First-principles data

ilmenite-type MgSnO3 (space group R-3), (11-20) surface, 7.9 Å film / LDA / calculated lowest direct bandgap: 1.333 eV
Mg2Zn2SiGeS8 (space group C2/m), In_Zn center, 1/4 substitution / PBEsol / ΔE_sub: -0.23 eV
NbWS3Se, V_Nb× center in a sheet, simulation box of 36 atoms / LDA (remark: doubtful) / electron work function: 5.99 eV
antimony tribromide (space group R-3) / PBE0@PBE / calculated electronic band gap: 4.08 eV
stannous tungstate(110) surface (space group I41md), 4.8 Å thick film / r2SCAN+D3(BJ) (remark: doubtful: it includes the strain energy of another functional's geometry) / specific surface energy: -0.05 J/m²
PdPtSTe (space group Pmm2) / PET-OMat-S (machine-learned potential) / formation energy: -0.30 eV per atom
Cu2TlTe2 (space group I4/mmm), Ni_Cu center, 25% Ni-doped / PBEsol / cell parameter a: 3.853 Å / c-axis length: 15.46 Å / mean distance between the dopant and its 8 nearest neighbours: 2.627 Å / atomic volume change ΔΩ/Ω0: -2.345 %
ZnO (space group F-43m), (110) surface, 4.9 Å film / PBE / EA: 4.37 eV; vs measured: ZnO (P63mc): electron affinity 4.2 eV
rock-salt lanthanum phosphide(001) surface, 12.1 Å thick film / PBEsol (remark: doubtful: it includes the strain energy of another functional's geometry) / specific surface energy: 0.70 J/m²
GaBP2(100) surface (space group P-4m2), 15.8 Å thick film / r2SCAN+rVV10 (remark: doubtful: it includes the strain energy of another functional's geometry) / specific surface energy: 1.15 J/m²
Ta2C (space group Fd-3m) / r2SCAN / formation energy: -0.54 eV per atom; vs measured: Ta2C (P-3m1): formation enthalpy -0.7013 eV/atom (298 K)
aluminium selenide(010) surface (space group Cc), 10.0 Å thick film / PBEsol / ionization energy: 5.89 eV
antifluorite potassium monoxide(110) surface (space group Fm-3m), 9.0 Å thick film / PBE+D3(BJ) / EA: 1.36 eV
GeBi2Te4 (space group R-3m), freestanding sheet, 2 layers thick / vdW-DF-cx / EA: 4.44 eV
potassium fluoride(001) surface (space group Fm-3m), 10.8 Å thick film / TPSS (remark: doubtful: it includes the strain energy of another functional's geometry) / specific surface energy: 0.15 J/m²
orthorhombic nickel germanide(010) surface (space group Pnma), 5.2 Å thick film / MACE-MPA-0 (machine-learned potential) / specific surface energy: 1.37 J/m²
TaVN2(100) surface (space group Imm2), 4.3 Å thick film / PBEsol / average nearest-neighbor distance ⟨dNN⟩: 2.013 Å / vertical distance between the film's topmost and bottommost nuclei: 2.771 Å / minimum atomic pair distance r_min: 1.954 Å
Sn2GeSiN4 (space group Pma2) / PBE0@PBE / calculated electronic band gap: 1.95 eV
platinum ditelluride(11-20) surface (space group P-3m1), 4.1 Å thick film / PBEsol / DOS near EF (about ±0.2 eV): 0.594 states/eV per atom
GaSb, (10-10) film, about 8 Å thick, with As for the outermost Sb / PBEsol / ionization energy: 5.11 eV
Li3Ga2AlO6(100) surface (space group C2/m), 4.3 Å thick film / LDA / EA: 2.99 eV
PtPdSi2(010) surface (space group Pmc21), 12.2 Å thick film / PBEsol / electron work function: 4.68 eV
GeSi2N4 (space group Pm), V_N× center (site 2 of 8), 28-site supercell, all Δμ = 0 relative to the elemental phases / LDA / defect formation enthalpy ΔHf: 4.71 eV
FeSi-type ruthenium monosilicide (space group P213), As_Si center, 1/16 substitution / r2SCAN / cell parameter a: 4.723 Å / mean distance between the dopant and its 13 nearest neighbours: 2.757 Å / atomic volume change ΔΩ/Ω0: 0.871 %